Simulation summary

reaction Al(N(CH3)2)Cl2* → Al(N(CH3)2)Cl* + Cl* on Al/Cu-terminated η2-CuAl(001) (axes b < c < a); RPBE//rev-vdW-DF2 (remark: this method puts whole depositions too far uphill); reaction energy with each species adsorbed separately: 0.00 eV
α-PdCl2(110), ligand transfer Cl* + Hacac → acac* + HCl, which hands acac to a top Pd atom (originally bonded to 4 Cl), 1.55 nm² cell; RPBE//r²SCAN+rVV10 (remark: not checked against measurements; the product has a lower form); reaction energy ΔE = E(separated products) − E(separated reactants): 1.61 eV; energy to desorb the gaseous product: -0.47 eV
*Al(C2H5)Cl2 → *Al(C2H5)Cl + *Cl on the Al/Ru-terminated RuAl(110) facet; r²SCAN+rVV10//rev-vdW-DF2 (remark: this method puts whole depositions too far uphill; the slab's lower magnetic state isn't used); reaction energy with each species adsorbed separately: 0.13 eV
unpassivated, adsorbate-free Ge(001) surface, 2×1, reaction InCl3(g) → InCl2* + Cl* (dissociative adsorption; the two halves go to neighbouring atoms of two dimers in one row) at whichever two nearby dimer atoms give the lowest path (bare Ge and bare Ge), cell cross-section 2.56 nm² parallel to the surface; HSE06-D3(BJ)//r²SCAN+rVV10 (remark: not checked against measurements; a state with two lone dangling bonds may have a lower, spin-polarized form; other bonds change too); reaction energy ΔE, separated reactants → product: -2.86 eV
F-terminated m-HfO2(-111) (18.3 F nm⁻²), ligand transfer F* + SiF2Cl2 → Cl* + SiF3Cl, which hands Cl to a top Hf atom (originally bonded to 5 F and 3 O), simulation cell with a 1.31 nm² cross-section parallel to the surface; ωB97M-V//r²SCAN+rVV10 (remark: not checked against measurements; other bonds change too; the product has a lower form; the starting site has a lower form; the surface is metastable, as it has a lower form); reaction energy ΔE = E(separated products) − E(separated reactants): 0.68 eV; energy to desorb the gaseous product: 0.86 eV
reaction Mo((CH3)3CN)2(N(CH3)2)2(NH3)* → Mo((CH3)3CN)2(N(CH3)2)2(NH2)* + H* on Mo/N-terminated β-Mo2N(001); rev-vdW-DF2 (remark: this method puts whole depositions too far uphill; the program warned about an electronic state); reaction energy with each species adsorbed separately: 0.04 eV
reaction Pt(CH3)3(Cp)* + O* → Pt(CH3)3* + cyclo[CH(O)CHCHCHCH]* on Pt(111); rev-vdW-DF2 (remark: this method puts whole depositions too far uphill); reaction energy with each species adsorbed separately: -2.23 eV
the reaction NH3* → NH2* + H* on Rh(211) precovered with 1.7 (Cp) per nm², 1.78 nm² cell; rev-vdW-DF2 (remark: not checked against measurements; the search may have missed a lower arrangement of the layer); reaction energy with each species adsorbed separately: -0.50 eV
reaction CHCHCHCHCCH* + O* → CHCHCCHCCH* + OH* on the Ir(100) surface; r²SCAN+rVV10//rev-vdW-DF2 (remark: not checked against measurements); reaction energy with each species adsorbed separately: -0.21 eV
borophosphosilicate glass with three B and two P to 14 Si (modelled as Si28B6P4O75), reaction B-O + HBr → B-Br + H-O of one molecule with one B-O bond, at one 1.35 Å bond picked as typical, with the attacked B bonded to 3 O, and the leaving O to 1 B and 1 Si at an angle of 142° to the bond; rev-vdW-DF2 on r²SCAN+rVV10 geometries (remark: the same calculation in r2SCAN+rVV10 missed its lab check on reaction energies; the glass is a bond-switching model); ΔE_rxn (vs. free molecule + empty glass, negative = favourable): 0.80 eV
α-cristobalite SiO2(101) with 4.9 single silanols per nm², reaction O-Al(NMe2)2* + H2O → O-Al(NMe2)(OH)* + HNMe2 (co-reactant's ligand exchange; following O-H* + Al(NMe2)3 → O-Al(NMe2)2* + HNMe2; the grafted Al is bonded to one O and one OH of the surface), 1.63 nm² cell; HSE06-D3(BJ)//r²SCAN+rVV10 (remark: not checked against measurements; other bonds change too); reaction energy after byproduct desorption, relative to the separated reactants: -2.22 eV
*HfNF2 → *HfNF + *F on the Hf/N-terminated HfN(100) facet; r²SCAN+rVV10//rev-vdW-DF2 (remark: this method puts whole depositions too far uphill); reaction energy with each species adsorbed separately: 0.27 eV
Zr(CH3O)(CH3)(ads) → Zr(CH3O)(ads) + CH3(ads) on ZrSi2(021) (Si termination, axis order c < a < b); optB88-vdW//rev-vdW-DF2 (remark: this method puts whole depositions too far uphill); reaction energy with each species adsorbed separately: -0.75 eV
the reaction SiBr2CH3* → SiBrCH3* + Br* on Si-terminated Mo5Si3(110); RPBE//rev-vdW-DF2 (remark: not checked against measurements); reaction energy with each species adsorbed separately: -0.92 eV
2×1-reconstructed Si(001) with rebonded SB steps and no spectator adsorbates, reaction Br* + H* → HBr(g) (recombinative desorption) at the two atoms of the upper terrace's last dimer (Ge-Br and Ge-H), cell cross-section 4.73 nm² parallel to the surface; RPBE//r²SCAN+rVV10 (remark: not checked against measurements; a structure isn't fully relaxed; the steps were kept buckled, though a level form with spins is lower in some methods); ΔE_rxn (separated products): 1.48 eV
the reaction CHCHCHC* → CCHCHC* + H* on Si-terminated hexagonal MoSi2(10-11); optB88-vdW//rev-vdW-DF2 (remark: not checked against measurements); reaction energy with each species adsorbed separately: 0.04 eV
reaction Ni(CH2CHCH2)(Cp)* + H* → Ni(Cp)* + CH3CHCH2* on Al-terminated NiAl(100); optB88-vdW//rev-vdW-DF2 (remark: this method puts whole depositions too far uphill); reaction energy with each species adsorbed separately: -0.91 eV
Si(001)-(2×1), bare except at the reaction site, reaction Si2H5* → SiH(SiH3)* + H* (decomposition of an adsorbed fragment; the group's H moves to a surface Si atom that is two bonds from its site, and its Si atom bonds to a surface Si atom that is two bonds from its site) at the two atoms of one dimer (Si-Si2H5 and Si-H), cell cross-section 2.36 nm² parallel to the surface; rev-vdW-DF2//r²SCAN+rVV10 (remark: not checked against measurements; a bare dimer is flat rather than buckled in some state; other bonds change too; the reference surface relaxed to a lower form); reaction energy (ΔE_rxn): -0.29 eV
fluorinated alpha-Al2O3(0001), 10.2 F/nm², ligand transfer F* + Al(CH3)3 → CH3* + AlF(CH3)2, which hands CH3 to a top Al atom (originally bonded to 2 O and 2 F; already with 2 CH3 in place of as many F), simulation cell with a 1.37 nm² cross-section parallel to the surface; ωB97M-V//r²SCAN+rVV10 (remark: not checked against measurements; other bonds change too; the product has a lower form; the starting surface has a lower form); reaction energy ΔE = E(separated products) − E(separated reactants): 3.02 eV; energy to desorb the gaseous product: 2.53 eV
the reaction CH3OH* → CH3* + OH* on Mo(110) precovered with 2.9 (CH3)3CN per nm², 1.75 nm² cell; rev-vdW-DF2 (remark: not checked against measurements); reaction energy with each species adsorbed separately: -2.11 eV
elementary step *CH3CH2OH → *CH3CH2O + *H on Ru(0001) in the presence of 1.9 adsorbed MeCp per nm², 1.59 nm² of surface per periodic cell; RPBE//rev-vdW-DF2 (remark: not checked against measurements); reaction energy with each species adsorbed separately: -0.51 eV
elementary step SiH2Cl2* → SiHCl2* + H* on δ-phase Ni2Si(100) in the b < a < c axis setting (Ni termination) with Cl pre-adsorbed at 5.7 per nm², 1.05 nm² of surface per periodic cell; optB88-vdW//rev-vdW-DF2 (remark: not checked against measurements; the layer rearranges into a higher form than its reference, and a lower one may exist); reaction energy with each species adsorbed separately: -0.16 eV
*HCO → *CO + *H on the Si/Ti-terminated Ti5Si3(0001) facet; RPBE//rev-vdW-DF2 (remark: not checked against measurements; the program warned about an electronic state); reaction energy with each species adsorbed separately: -0.58 eV
amorphous ZnSnO3 network, reaction Zn-O + HF → Zn-F + H-O of one molecule with one Zn-O bond, for one 2.07 Å Zn–O bond chosen for a low-energy transition state, attacked Zn bonded to 4 O, leaving O bonded to 3 Zn and 1 Sn at 97°, 111° and 125° to that bond; rev-vdW-DF2 on r²SCAN+rVV10 geometries (remark: the same calculation in r2SCAN+rVV10 missed its lab check on reaction energies; a learned potential made the glass; other bonds change too; the search is unsure in glasses with a metal; the molecule falls apart with no barrier; includes a lasting rearrangement of the glass); ΔE_rxn (vs. free molecule + empty glass, negative = favourable): -0.31 eV
elementary step AlH2(hfac)* → hfac* + AlH2* over Cu(111), hfac: hexafluoroacetylacetonate; RPBE//rev-vdW-DF2 (remark: this method puts whole depositions too far uphill; a bond is so stretched that an adsorbate may be little more than its pieces); reaction energy with each species adsorbed separately: 2.12 eV
reaction Ni(CH2CHCH2)* → Ni* + CH2CHCH2* on Si-terminated NiSi2(111) precovered with 15.6 Ni per nm², 1.15 nm² of surface per periodic cell; rev-vdW-DF2 (remark: this method puts whole depositions too far uphill); reaction energy with each species adsorbed separately: 0.58 eV
H-terminated Ge(111) except at the reaction site, reaction CH3* + H* → CH4(g) (recombinative desorption) at two neighbouring top atoms (Ge-CH3 and Sn-H), cell cross-section 1.25 nm² parallel to the surface; RPBE//r²SCAN+rVV10 (remark: not checked against measurements); ΔE_rxn (separated products): 0.13 eV; surface reaction energy excluding product desorption: 0.21 eV; desorption energy of the volatile product: -0.07 eV
hydroxylated hexagonal La2O3(0001) surface with 10.0 OH/nm², reaction OH* + H2O2 → OOH* + H2O (surface group's replacement), cell cross-section 1.20 nm² parallel to the surface; ωB97M-V//r²SCAN+rVV10 (remark: not checked against measurements; the product isn't quite the equation's); net reaction energy including product desorption, from separated reactants to separated products: -0.37 eV; energy of reaction from isolated reactants to adsorbed products, before any product desorbs: -0.67 eV; desorption energy of the volatile product: 0.31 eV
the reaction HfF2* + H* → HfF* + HF* on Si-terminated HfSi(210) (axes b < c < a); optB88-vdW//rev-vdW-DF2 (remark: this method puts whole depositions too far uphill); reaction energy with each species adsorbed separately: 2.39 eV
β-Si3N4(0001) with 6.0 NH2 and 6.0 NH per nm², reaction N-Al(NH2)(OiPr)* + NH3 → N-Al(NH2)2* + iPrOH (co-reactant's ligand exchange; following N-H* + AlMe2(OiPr) → N-AlMe(OiPr)* + CH4 and then N-AlMe(OiPr)* + NH3 → N-Al(NH2)(OiPr)* + CH4; the grafted Al is bonded to one N and two NH2 of the surface), 1.50 nm² cell; rev-vdW-DF2//r²SCAN+rVV10 (remark: not checked against measurements); reaction energy after byproduct desorption, relative to the separated reactants: 0.96 eV; reaction energy ΔE at the best site sampled, with reactants and products at infinite separation: 0.77 eV; E(adsorbed products before desorption) − E(separated reactants): 0.20 eV; energy of desorption of the volatile reaction product: 0.76 eV
elementary reaction SiH3Cl* → SiH2Cl* + H* on the Si-terminated (111) surface of C54-phase TiSi2 at a preadsorbed I coverage of 5.9 nm⁻², 1.36 nm² of surface per periodic cell; r²SCAN+rVV10//rev-vdW-DF2 (remark: not checked against measurements; the surface itself rearranges; the layer has a lower arrangement that the search missed); reaction energy with each species adsorbed separately: 0.09 eV
amorphous GeO2 network, reaction Ge-O + NH3 → Ge-NH2 + H-O of one molecule with one Ge-O bond, for one 1.76 Å Ge–O bond selected for low product energy, attacked Ge coordinated by 4 O, leaving O by 2 Ge, Ge–O–Ge angle 142°; PBE0-D3(BJ) on r²SCAN+rVV10 geometries (remark: the same calculation in r2SCAN+rVV10 missed its lab check on reaction energies; a learned potential made the glass); ΔE_rxn (vs. free molecule + empty glass, negative = favourable): -0.80 eV